DFT results

* CaRu₂O₆ (101̄1) (space group P3̄1m, trigonal), a half layer of Ca termination above O, from the bulk band edges: HSE06 ionisation energy 7.16 eV
* Y₁₀NiAl₃ (101̄0) (space group P6₃/mmc, hexagonal), a half layer of Y termination above Y: r²SCAN electron work function 2.98 eV